First-principles data

CaP2O6 [Cc], Mg on Ca's site, site 4a at -0.0 0.43 0.51
functional: r2SCAN with HSE06 band edges
unpaired electron count at charge +1: 1
unpaired electron count at charge 0: 0.00
unpaired electron count at charge -2: 0.00

AgCdAlTe3 [Cm], Si on Al's site
functional: r2SCAN+rVV10 with HSE06 band edges
unpaired electron count at charge +1: 0.00
unpaired electron count at charge 0: 1
unpaired electron count at charge -1: 0.00

Lu(SeO3)F [P21/m], O interstitial (O_{i})
functional: r2SCAN with HSE06 band edges
unpaired electron count at charge 0: 0.00
unpaired electron count at charge -1: 1
unpaired electron count at charge -2: 0.00

Ga2GeO5 [Cmcm], Mg at the Ga position (MgGa)
functional: r2SCAN with HSE06 band edges
remark: further charges may be stable
unpaired electron count at charge 0: 1
unpaired electron count at charge -1: 0.00

Ga4SiO8 [C2/m], N at the O position (NO), 4i site at (0.35, 0, 0.54)
functional: r2SCAN with HSE06 band edges
unpaired electron count at charge 0: 1
unpaired electron count at charge -1: 0.00

BaHfN2 [P4/nmm], missing N atom (VN), Wyckoff site 2c, atomic coordinates 0.25, 0.25, 0.68
functional: r2SCAN with HSE06 band edges
remark: further charges may be stable
unpaired electron count at charge +2: 1
unpaired electron count at charge +1: 0.00

Nb2PS10 [P21212], P vacancy
functional: r2SCAN+rVV10 with HSE06 band edges
remark: further charges may be stable
unpaired electron count at charge 0: 1
unpaired electron count at charge -1: 0.00

HfSiO4 [I41/amd], interstitial F
functional: r2SCAN with HSE06 band edges
remark: further charges may be stable
unpaired electron count at charge +1: 0.00
unpaired electron count at charge 0: 1
unpaired electron count at charge -1: 0.00

K3Na2SnP3 [Cmce], O at the P position (OP), at (x, y, z) = (0.16, 0.22, 0.6), Wyckoff 16g
functional: r2SCAN+rVV10 with HSE06 band edges
remark: further charges may be stable
unpaired electron count at charge +1: 0.00
unpaired electron count at charge 0: 1

Zn4BeS5 [I-4m2], missing S atom (VS), Wyckoff site 2c, atomic coordinates 0, 0.5, 0.25
functional: r2SCAN with HSE06 band edges
unpaired electron count at charge +2: 0.00
unpaired electron count at charge 0: 0.00
unpaired electron count at charge -1: 1
unpaired electron count at charge -2: 0.00

lapieite (CuNiSbS3), F at the S position (FS), Wyckoff site 4a, x = 0.21, y = 0.13, z = 0.91
functional: r2SCAN with HSE06 band edges
unpaired electron count at charge +1: 0.00
unpaired electron count at charge 0: 1
unpaired electron count at charge -1: 0.00

GeAs2O4 [P21/c], Ge on the As site (GeAs), 4e site (0.27, 0.59, 0.71)
functional: r2SCAN with HSE06 band edges
remark: further charges may be stable
unpaired electron count at charge 0: 1
unpaired electron count at charge -1: 0.00

alpha-Al2O3 [R-3c], Ru at the Al position (RuAl)
functional: r2SCAN with HSE06 band edges
remark: further charges may be stable
unpaired electron count at charge +2: 3
unpaired electron count at charge +1: 2
unpaired electron count at charge 0: 1
unpaired electron count at charge -1: 0.00
unpaired electron count at charge -3: 0.00

Ag2Cd3P10 [R3m], C at the P position (CP), Wyckoff site 3a, x = 0, y = 0, z = 0.53
functional: r2SCAN with HSE06 band edges
unpaired electron count at charge 0: 1
unpaired electron count at charge -1: 0.00

olivine-type Ca2SiS4, S on the Si site (SSi)
functional: r2SCAN with HSE06 band edges
unpaired electron count at charge +2: 0.00
unpaired electron count at charge +1: 1
unpaired electron count at charge 0: 0.00
unpaired electron count at charge -1: 1
unpaired electron count at charge -2: 0.00
unpaired electron count at charge -4: 0.00

defect chalcopyrite CdAl2Te4 [I-4], Cd on Al's site, site 2c at 0 0.5 0.25
functional: r2SCAN+rVV10 with HSE06 band edges
remark: further charges may be stable
unpaired electron count at charge 0: 1
unpaired electron count at charge -1: 0.00

CaGe2O5 [Pbam], N on O's site, site 4h at 0.16 0.07 0.5
functional: r2SCAN with HSE06 band edges
remark: further charges may be stable
unpaired electron count at charge 0: 1
unpaired electron count at charge -1: 0.00

Na2BeB2O5 [C2/c], Ce at the Na position (CeNa)
functional: r2SCAN with HSE06 band edges
unpaired electron count at charge +3: 0.00
unpaired electron count at charge +2: 1
unpaired electron count at charge +1: 2
unpaired electron count at charge 0: 1
unpaired electron count at charge -1: 2
unpaired electron count at charge -2: 1

Li2SrGeS4 [I-42m], Na at the Sr position (NaSr)
functional: r2SCAN with HSE06 band edges
unpaired electron count at charge +1: 0.00
unpaired electron count at charge 0: 1
unpaired electron count at charge -1: 0.00

Cu2BeSiSe4 [I-42m], missing Si atom (VSi)
functional: r2SCAN with HSE06 band edges
remark: further charges may be stable
unpaired electron count at charge +2: 0.00
unpaired electron count at charge +1: 1
unpaired electron count at charge -1: 3
unpaired electron count at charge -2: 2
unpaired electron count at charge -4: 0.00

pucherite (BiVO4), Ni at the vanadium position (Ni_{V})
functional: r2SCAN with HSE06 band edges
remark: further charges may be stable
unpaired electron count at charge +2: 1
unpaired electron count at charge -3: 2

TlAlGeS3 [P21/m], Ga at the Ge position (GaGe)
functional: r2SCAN with HSE06 band edges
unpaired electron count at charge 0: 1
unpaired electron count at charge -1: 0.00

BeZnSi2As4 [I-4], Mn at the Zn position (MnZn)
functional: r2SCAN with HSE06 band edges
remark: further charges may be stable
unpaired electron count at charge 0: 5

Bi2WO4(TeO3)2 [C2/c], Te vacancy
functional: r2SCAN+rVV10 with HSE06 band edges
remark: further charges may be stable
unpaired electron count at charge +2: 0.00
unpaired electron count at charge +1: 1
unpaired electron count at charge 0: 2
unpaired electron count at charge -4: 0.00

Na4GeO4 [P-1], Cl at the O position (ClO), 2i site at (0.35, 0.85, 0.93)
functional: r2SCAN with HSE06 band edges
unpaired electron count at charge +1: 0.00
unpaired electron count at charge 0: 1
unpaired electron count at charge -1: 0.00

baddeleyite-type TiO2, interstitial H atom (H_{i})
functional: r2SCAN with HSE06 band edges
remark: further charges may be stable
unpaired electron count at charge +1: 0.00
unpaired electron count at charge 0: 1

RbTi2Br9 [P2/c], missing Rb atom (VRb)
functional: r2SCAN+rVV10 with HSE06 band edges
remark: further charges may be stable
unpaired electron count at charge 0: 1
unpaired electron count at charge -1: 0.00

AgIn5Se8 [P-42m], Sn at the In position (SnIn), 4m site at (0, 0.5, 0.25)
functional: r2SCAN+rVV10 with HSE06 band edges
unpaired electron count at charge +1: 0.00
unpaired electron count at charge 0: 1

kermesite (Sb2OS2) [P-1], N at the S position (NS), 2i site at (0.49, 0.31, 0.2)
functional: r2SCAN+rVV10 with HSE06 band edges
remark: further charges may be stable
unpaired electron count at charge 0: 1
unpaired electron count at charge -1: 0.00

Hf2N2S [Immm], S on the N site (SN)
functional: r2SCAN with HSE06 band edges
unpaired electron count at charge +1: 0.00
unpaired electron count at charge 0: 1
unpaired electron count at charge -1: 2
unpaired electron count at charge -2: 1
unpaired electron count at charge -3: 0.00

kyanite-type Al2GeO5 [P-1], Mg on Al's site, site 2i at 0.45 0.71 0.7
functional: r2SCAN with HSE06 band edges
remark: further charges may be stable
unpaired electron count at charge 0: 1
unpaired electron count at charge -1: 0.00

Ti2SnO6 [P-31m], Al at the Sn position (AlSn)
functional: r2SCAN with HSE06 band edges
unpaired electron count at charge +2: 1
unpaired electron count at charge +1: 0.00
unpaired electron count at charge -1: 0.00